At the B2GP-PLYP-D3(BJ)//ωB97X-D3(BJ) level, gas-phase OH⁺ formation via e⁻ + Mn(OH)(CO)₃ → Mn(CO)₃ + OH⁺ + 2e⁻ (remark: not checked against measurements; the double hybrid and the other functionals disagree; spin-contaminated) shows a minimum energy thermochemically required for the reaction at 0 K of 18.11 eV.
According to PBE0-D3(BJ)/SMD//B3LYP-D4, HF-mediated Si–N bond cleavage in the Si(NHSiH$_{3}$)$_{2}$(NH$_{2}$)-NH$_{2}$ cluster model of SiN_x in water (3 further explicit waters, etchant at 1 mol/L, an alternative to the lowest path found, associative path) (remark: this method missed its lab check; ωB97M-V's Si-N barriers are far below those from measured etch rates) has an effective activation Gibbs energy at 25 °C (maximum rise above the lowest preceding minimum, reactants included) of 26.7 kJ/mol.
According to r2SCAN-D4//ωB97X-D3(BJ), gaseous SiMe3(NHSiMe3) (name: hexamethyldisilazane (HMDS)) (remark: not checked against measurements) has a VIE of 8.22 eV and an IE_ad of 7.94 eV.
At the PBEsol level, RP-structured Sr$_{5}$Ti$_{4}$O$_{13}$ ((001) film at 0% biaxial strain, space group Ccc2, the ideal Ruddlesden-Popper cell's axes a ≤ b) (remark: not checked against measurements) shows a lattice parameter a of 3.886 Å, a lattice parameter b of 3.886 Å, a c lattice parameter of 35.825 Å, a volume per f.u. of 270.47 Å³ and a mean bridging-anion bond angle between neighbouring octahedra of 175.0 deg.
According to r2SCAN+rVV10//rev-vdW-DF2, Sc(CH3C(CH2)CH3)Cp2 adsorbed on Al/Sc-terminated Al3Sc(111) (remark: the same calculation in rev-vdW-DF2 missed its lab check; some starts fell apart, so it may be short-lived) has a formation energy (reference species: Sc(s), CH$_{4}$(g), H$_{2}$(g)) of 12.86 eV.
According to ωB97M-V/SMD//B3LYP-D4 with no outer waters, the aqueous conversion of [Cu(SO4)(H2O)5] (octahedral, doublet, ligand bound by 1 sulfuryl O) to [Cu(SO4)(H2O)3] (square pyramidal, doublet, ligand bound by 2 sulfuryl O) (balanced by liquid water; ligand, in any protonation state: sulfate) (remark: not checked against measurements) has a standard Gibbs energy change at 25 °C of -1.3 kJ/mol.
At the r2SCAN ΔSCF on r2SCAN+rVV10 geometries level, an N atom (in C9H24HfN3; bonded to 2 C and Hf, and to Ti of the surface; one of 2 alike) of the adsorbed product of the step Hf(NEtMe)4 → Hf(NEtMe)3* + NEtMe* on bare TiN(100) (coverage 0.86 per nm²) (remark: not checked against measurements; the product may have lower forms) shows an initial-state part of the N 1s shift (relative to N bonded to 2 C and Hf in gaseous Hf(NEtMe)4, after adding the adsorbate-free surface's work function) of 1.16 eV.
At the scalar-relativistic LDA level, the isolated neutral B–Re diatomic system (lowest electronic state found, relative to the separate atoms) (remark: not checked against measurements) shows an interaction energy ΔE$_{int}$ at 0.2 Å of 5992.7 eV, an interaction energy ΔE$_{int}$ at 0.25 Å of 3646.6 eV, an interaction energy ΔE$_{int}$ at 0.3 Å of 2379.0 eV, an interaction energy ΔE$_{int}$ at 0.35 Å of 1612.2 eV, an interaction energy ΔE$_{int}$ at 0.4 Å of 1119.3 eV and an interaction energy ΔE$_{int}$ at 0.45 Å of 795.4 eV.
At the CCSD(T)//ωB97X-D3(BJ) level, gaseous SnMeBr2 (name: dibromo(methyl)tin) (remark: not checked against measurements) shows a VIE of 8.41 eV, an IE_ad of 7.57 eV, a VEA of 2.52 eV, an electron affinity E(optimized neutral) − E(optimized anion) of 3.23 eV and a vertical detachment energy of the anion of 3.64 eV.
At the PBEsol ΔSCF on HSE06 geometries level, the mean line of the regular Al atoms inside the amorphous Al2O3 in a stack of Al$_{2}$O$_{3}$ on In$_{0.5}$Ga$_{0.5}$As(001) (As-term.) (remark: one small model of the interface; the alloy is an ordered stand-in) shows a binding energy E$_{b}$ of aluminum 2p electrons from the top of the In$_{0.5}$Ga$_{0.5}$As valence band, anchored to one experimental line of 75.85 eV.
According to r2SCAN, an O atom (neighbours In at 2.17 Å (which has 4 O), In at 2.18 Å (6 O), In at 2.21 Å (6 O), In at 2.39 Å (6 O); 3.0 Å from the defect) at an O vacancy (charge +1; the missing O was bonded to 3 In; nearest metals In at 2.0 Å, In at 2.2 Å, In at 2.3 Å, In at 3.1 Å and In at 3.6 Å) in amorphous oxide with a metal composition of In:Ga:Zn = 10:1:1 (remark: not checked against measurements; a learned potential made the glass; it may ionize in a larger cell; this form is never the stable one in HSE06) has an A$_{iso}$(¹⁷O) of -47.9 MHz, a smallest-magnitude principal component of the oxygen-17 hyperfine interaction of -40.5 MHz, an intermediate-magnitude principal component of the oxygen-17 hyperfine interaction of -40.7 MHz and an oxygen-17 principal hyperfine parameter A of largest magnitude of -62.4 MHz.
According to r2SCAN+rVV10, SiCl4 adsorbed on bare Ti(0001) (coverage 0.84 per nm², intact) (remark: this method missed its lab check; the slab's magnetism is unchecked; the slab's magnetism is probably much exaggerated; at best metastable, as a reacted form is lower in r2SCAN+rVV10) has an adsorption energy, defined as E(adsorbate/surface) − E(surface) − E(free adsorbate) of -0.50 eV.
According to RPBE on r2SCAN geometries, one impact of a neutral 35 eV Ar atom on pristine ($\bar{1}$11) facet of m-HfO$_{2}$ (incident along the normal, aimed at a point 0.1 Å from the highest Hf atom, on a line that passes 1.69 Å from O at the top and 0.10 Å from Hf 0.9 Å below the top, slab at 0 K, at the moment of the greatest force on the projectile) (remark: not checked against measurements; one trajectory, not a mean) has a potential energy U, with U = 0 for the slab at rest and the projectile infinitely far away of 29.56 eV.
According to r2SCAN, Ti solute atom at the [1$\bar{1}$0]-axis Σ3 symmetric tilt CSL boundary on the (111) plane of bcc W (most stable interstitial site, one solute atom per 0.70 nm²) (remark: this method missed its lab check) has a ΔE$_{seg}$ (bulk W substitutional reference, negative = exothermic segregation) of 1.14 eV.
At the r2SCAN level, a Ga atom (neighbours O at 1.91, 1.91, 1.93, 1.94 and 2.21 Å; nearest metal Ga at 2.96 Å; 3.76 Å from the defect) at an O vacancy (charge +1; the missing O was bonded to 3 Ga; nearest metals Ga at 1.6 Å, Ga at 1.9 Å, Ga at 2.3 Å, Ga at 3.0 Å and Ga at 3.7 Å) in Ga$_{2}$O$_{3}$ with an amorphous structure (remark: not checked against measurements; a learned potential made the glass; this method's Ga and In couplings were 30 to 70% too small in two measured radicals; the isotropic part lacks core polarization; this form is never the stable one in HSE06) shows an isotropic ⁶⁹Ga hyperfine interaction A$_{iso}$ of 66.0 MHz, a smallest-magnitude principal component of the ⁶⁹Ga HFC tensor of 63.2 MHz, a ⁶⁹Ga hyperfine principal value (intermediate in magnitude) of 63.4 MHz and a largest-magnitude principal value of the ⁶⁹Ga hyperfine tensor of 71.4 MHz.
At the HSE06 level, N on O's site in amorphous In-Zn oxide (In:Zn = 1:1) (at an O site originally bonded to Zn at 1.96 Å, In at 2.09 Å, In at 2.14 Å, Zn at 2.22 Å, Fermi level at the conduction band minimum, against ½N2 and ½O2) (remark: a learned potential made the glass; not checked against measurements, and a related check on crystals missed; a single hole may be bound too weakly; one site in one model) shows an E$_{form}$, charge state 0 of 4.58 eV.
According to PBEsol on rescaled r2SCAN geometries, hydrogen trapped by the scandium vacancy in cubic ScAl in Pm$\bar{3}$m (remark: not checked against measurements) has a log₁₀(N$_{vac}$/N$_{host}$) for a trapped H fraction of 0.5 at T = 100 °C of -1.6, a log₁₀(N$_{vac}$/N$_{host}$) for a trapped H fraction of 0.5 at T = 400 °C of -1.3 and a log₁₀(N$_{vac}$/N$_{host}$) for a trapped H fraction of 0.5 at T = 800 °C of -1.1.
At the r2SCAN+rVV10 level, FC6H4NH2 adsorbed on clean Cu(111) (0.88 nm² cell) shows a closest N···Cu contact, N of the molecule to Cu of the surface of 2.19 Å and an adsorbate net charge from Bader analysis of 0.04 e.
At the CCSD(T)//ωB97X-D3(BJ) level, gaseous SiF2Cl (name: chlorodifluorosilyl radical) (remark: not checked against measurements) shows a VIE of 10.00 eV, a VEA of 1.72 eV and a vertical detachment energy of the anion of 3.53 eV.
According to r2SCAN on HSE06 geometries, C$_\text{i}$ in zinc-blende Si$_{0.5}$Ge$_{0.5}$ (an ordered alloy, charge -1, spin 1/2, about Cs symmetry, nucleus: Ge with 4 Si at 2.37 to 2.40 Å, 3.72 Å from the atom with the most spin, mean of 2 alike) has a spin density integrated over the atom's Voronoi cell of 0.026 electrons.
According to ωB97M-V without VV10//ωB97X-D3(BJ), gaseous SiFI3 (name: fluorotriiodosilane) has a dipole moment μ of 0.91 D.
At the DD-PBE0 level, F on O's site in amorphous In-Ga-Zn oxide (In:Ga:Zn = 3:1:2) (at an O site originally bonded to Ga at 1.80 Å, In at 2.07 Å, In at 2.24 Å) (remark: a learned potential made the glass; not checked against measurements; one site in one model) shows an O-vacancy filling reaction energy vs. ½F$_{2}$ (q$_{empty}$ = 0, q$_{filled}$ = +1, E$_{F}$ at CBM, favorable below zero) of -4.10 eV and an O-vacancy filling reaction energy vs. ½F$_{2}$ (q$_{empty}$ = +2, q$_{filled}$ = +1, E$_{F}$ at CBM, favorable below zero) of -4.42 eV.
According to transition-state theory on optB88-vdW//r2SCAN+rVV10, the reaction [C2H5O]* + MoO2Cl2 → Cl* + [C2H5O]MoO2Cl at a full inhibitor layer of ethanol (bound by EtOH + OH* → C2H5O* + H2O; 4.1 per nm²) on amorphous TiO2 with 4.1 OH per nm² (1.46 nm² cell, gas at 10 Pa) (remark: not checked against measurements; in the adsorbed product the ligand only bridges to the surface; one patch of a glass that a learned potential made; with estimated vibrations) has an E$_{a}$ for desorption of the gaseous product (Arrhenius, 400 °C) of 1.03 eV and a lg(k$_{des}$/s⁻¹) for gaseous product desorption, T = 400 °C of 11.3.
At the RPBE level, Ga$_\text{Zr}$ in rock-salt ZrN (remark: not checked against measurements) shows a relaxation volume ΔV$_{rel}$ of -2.1 Å³, a formation energy sensitivity to equibiaxial tensile strain in the (001) plane, ∂E$_{form}$/∂ε of 48 meV/% and a ∂E$_{form}$/∂ε for [100] uniaxial loading with free lateral relaxation, tensile strain positive of 20 meV/%.
According to r2SCAN + T-matrix and Boltzmann transport, Ru$_\text{Ga}$ in GaAs (charge +1, no free-carrier scattering, 1e20 defects/cm³) (remark: this method missed its lab check on dopants that give free carriers) has a phonon thermal conductivity at room temperature with the defect's mass mismatch but unchanged force constants of 38.9 W/mK.
At the ωB97M-V//ωB97X-D3(BJ) level, the gas-phase dissociation InH2(NH2)⁻ → InH2⁻ + NH2 (remark: not checked against measurements) shows a ΔE$_{diss}$(0 K) of 2.23 eV.
At the r2SCAN level, off-center N on Mo's site in Al8Mo3 in C2/m (the 2a Mo site, cell with β = 101°) (remark: a host atom left its site as it relaxed) shows a defect relaxation volume (220-site supercell) of -1.3 Å³, a shortest defect–Al distance of 1.92 Å and a Δr(N), displacement of the defect atom from the site centre of 1.35 Å.
At the r2SCAN level, interstitial H at the coincidence interface of C54 TiSi2(001) with Ru(0001) (one solute atom per 0.79 nm², matched at 1:3 surface cells, rotated by 29.9°, Ru strained by 2% and 1.4%, with a the shortest axis and c the longest) (remark: not checked against measurements; an idealized interface, with no sites tried inside the Ru; the conductor would break within itself first) shows a free-surface segregation energy from an interstitial site in bulk TiSi$_{2}$ (negative if bound), solute on the TiSi$_{2}$ fracture surface of -0.77 eV.
According to PBE0-D3(BJ)//ωB97X-D3(BJ), the gas-phase electron-impact dissociative ionization e + NbF$_{3}$Cl$_{2}$ → NbF$_{2}$Cl$_{2}$⁺ + F + 2e (remark: not checked against measurements) has a minimum energy thermochemically required for the reaction at 0 K of 12.77 eV.
According to HSE06, Ge$_\text{Al}$ in AlSb has a nearest-neighbour Ge–Sb distance, charge state 0 of 2.72 Å, an off-center displacement of Ge (charge state 0) of 0.05 Å, a nearest-neighbour Ge–Sb distance, charge state -1 of 2.70 Å and an off-center displacement of Ge (charge state -1) of 1.73 Å.
At the HSE06 level, interstitial H near the interfaces of the Si(110)/SiO$_{2}$/HfO$_{2}$ stack (0.1 Å into the amorphous SiO2 from interface 3, the second interface of SiO2 with HfO2, bonded to 1 O at charge +1, bonded to 2 Hf at charge -1, Fermi level at the VBM of Si, against H2 molecules) (remark: one site in one model; not checked against measurements) shows an E$_{form}$(q = +1) of 0.03 eV, an E$_{form}$(q = 0) of 2.47 eV and an E$_{form}$(q = -1) of 2.23 eV.
At the r2SCAN+rVV10 level, the band of the Hf-Cl stretch of Cl bonded to Hf (one mode per cell) at the reacting site after the step O-HfCl3* + H2O → O-HfCl2(OH)* + HCl (earlier: HfCl4 binds at O-H and loses Cl as HCl) on α-cristobalite SiO2(101) with 4.9 single silanols per nm² (1.6 nm² cell) (remark: such values missed their lab check in r2SCAN+rVV10; the product may have lower forms; less sure, as it couples to atoms that were held) shows a harmonic vibrational frequency of 374 cm^-1 and a vibrational wavenumber in the harmonic approximation with hydrogen exchanged for deuterium of 374 cm^-1.